Calculated properties

According to DFT (r2SCAN), the (100) surface of KScRu2O6 (Imm2) (5.6 Å film) has a magnetic moment per atom of 0.40 μB/atom.

At the DFT-LDA level, Se substituting for S in V2CS (R-3m) (1 in 7) shows an electronic DOS in a window of about ±0.4 eV centered on the Fermi energy of 0.703 states/eV per atom.

According to DFT (PBEsol), Sc3AlO6 (Cmc21) has a static k value of 17.0.

At the r²SCAN+D3(BJ)-ATM+SOC level, a Ga_Si center (3-fold site) in ZrPtSi₂ (Cmcm, No. 63) (1/36 substitution) (remark: doubtful: it includes the strain energy of another functional's geometry) shows a substitution energy of 0.49 eV.

At the vdW-DF-C09 level, a Cu_Nb center in double perovskite Sr₂AlNbO₆ (1/4 substitution) (remark: doubtful: it includes the strain energy of another functional's geometry) shows a substitution energy of 11.48 eV.

According to PET-MAD-S 1.6 (machine-learned potential), an As_Ge center in Mg₂YCu₂Ge₂ (R3̄m, No. 166) (1/14 substitution) has a substitution energy of -0.25 eV.

According to DFT (PBEsol), Sr₃AuIn₃Ge₂ (101̄0) (P6̄2m, No. 189) (t_film = 19.6 Å) has an electronic DOS in a window of about ±0.2 eV centered on the Fermi energy of 0.348 states/eV per atom.

According to DFT (r2SCAN), a Zn_Cd center (site 1 of 5) in Cd₅HgS₃Se₃ (Cm, No. 8) (1/15 substitution) has a calculated maximum bandgap in the neighbourhood of the Fermi energy of 0.977 eV and a calculated HOMO-LUMO gap of 0.977 eV.

At the DFT (r2SCAN) level, Bi substituting for Sc in ScZr3O (Pm-3m) (1 in 8) shows a lattice constant a of 4.553 Å, a mean distance between the dopant and its 12 nearest neighbours of 3.242 Å and a per-atom volume change ΔV/V0 of 0.228 %.

According to hybrid DFT (HSE06), Ni₃AuSn₆ (112̄0) (R3̄m, No. 166) (t_film = 4.3 Å) has a work function Φ of 4.45 eV.

According to PET-OMat-S (machine-learned potential), Sc₄SnBiN₂ (P6̄m2, No. 187) (remark: without LO-TO splitting) has a highest Γ-point phonon frequency of 445 cm^-1.

According to BEEF-vdW, Mg₄HfZr₃Cu₃AgIn₄ (R3m, No. 160) (remark: doubtful: it includes the strain energy of another functional's geometry) has a formation energy from the elements of -0.06 eV atom⁻¹.

According to DFT (r2SCAN), LaYCu₂O₄ (112̄0) (P3̄m1, No. 164) (t_film = 5.5 Å) has a specific surface energy of 0.96 J/m^2.

According to DFT (r2SCAN), K₂AuCoO₄ (010) (Amm2, No. 38) (t_film = 4.4 Å) has an ionization energy of 3.06 eV.

At the DFT (r2SCAN) level, a V_As× center in Cs₄AsI (R3̄m, No. 166) (simulation box of 24 atoms) shows a calculated maximum bandgap in the neighbourhood of the Fermi energy of 0.307 eV and a calculated HOMO-LUMO gap of 0.000 eV.

At the DFT (PBEsol) level, ordered Ta₀.₇₅Nb₀.₂₅P (Cm, No. 8) shows a volume of 14.9 Å³/atom.

According to DFT (r2SCAN), a V_Sn× center in AuCu₄Sn (F4̄3m, No. 216) (simulation box of 24 atoms) has an electronic DOS in a window of about ±0.4 eV centered on the Fermi energy of 0.347 states/eV per atom.

At the vdW-DF-cx level, MnFeGe (100) (Pnma, No. 62) (t_film = 12.8 Å) shows an electronic DOS in a window of about ±0.2 eV centered on the Fermi energy of 0.641 states/eV per atom and a DOS spin polarization near EF of -30.56 %.

According to WC, an O_F center in AgTlGeF₆ (P312, No. 149) (16.7% O doping) has a calculated maximum bandgap in the neighbourhood of the Fermi energy of 2.721 eV and a calculated HOMO-LUMO gap of 0.441 eV.

At the hybrid DFT (HSE06) level, a neutral Ge vacancy (site 8 of 12) in Ge6C (R3m) (42-atom cell) shows an electronic DOS in a window of about ±0.4 eV centered on the Fermi energy of 0.154 states/eV per atom.

According to DFT (PBEsol), Cd2Zn2S3Se (P3m1) has a volume of 22.8 Å³/atom.

At the hybrid DFT (HSE06) level, K₂PbSnAs₂ (112̄0) (P3m1, No. 156) (t_film = 8.4 Å) shows a specific surface energy of 0.38 J/m^2.

At the N12 level, PtAu₅Ag₄ (101) (P4/mmm, No. 123) (t_film = 11.3 Å) shows a calculated VBM–CBM gap of 0.00 eV.

According to rVV10, a neutral Se vacancy (site 3 of 3) in Hf2TiSe3Te3 (P3m1) (36-atom cell) has an electronic DOS in a window of about ±0.4 eV centered on the Fermi energy of 0.412 states/eV per atom.

At the rev-vdW-DF2 level, ordered AlSiTe₀.₂₅Se₀.₇₅ (Pm, No. 6) shows a volume of 24.6 Å³/atom.

According to DFT (PBEsol), GdOs₂Si₂ (100) (I4/mmm, No. 139) (t_film = 8.3 Å) has a magnetic moment per atom of 1.42 μB/atom.

At the SevenNet-l3i5+D3(BJ) (machine-learned potential) level, a Sb_Al× center (site 4 of 5) in InAl₅P₅Sb (Cm, No. 8) (36-atom supercell, elemental reference states) shows an E_form of 1.57 eV.

According to DFT (r2SCAN), Ti₃Rh₄Au (101̄0) (R3̄m, No. 166) (t_film = 6.3 Å) has an electronic DOS in a window of about ±0.2 eV centered on the Fermi energy of 0.750 states/eV per atom.

According to DFT (PBEsol), a Sr_K center in KNa₂CrO₄ (I4̄2m, No. 121) (1/4 substitution) has an electronic DOS in a window of about ±0.4 eV centered on the Fermi energy of 0.322 states/eV per atom, a DOS spin polarization near EF of 99.76 %, a total spin magnetic moment of the cell of 5 Bohr magnetons and a largest on-site spin moment of 0.967 Bohr magnetons.

At the GAM level, GaAl₂C (101̄0) (P6₃/mmc, No. 194) (t_film = 5.3 Å) (remark: doubtful: it includes the strain energy of another functional's geometry) shows a specific surface energy of 1.46 J/m^2.

According to hybrid DFT (HSE06), a Ga_In center (site 2 of 2) in monoclinic InVO₄ (C2/m, No. 12) (1/4 substitution) has a lattice constant a of 10.09 Å, a cell length b of 9.370 Å, a unit-cell parameter c of 6.975 Å, a mean distance between the dopant and its 6 nearest neighbours of 2.040 Å and a per-atom volume change ΔV/V0 of -3.807 %.

At the PET-OMat-S (machine-learned potential) level, Ta₄CrC₄ (I4/m, No. 87) shows a volume of 11.8 Å³/atom.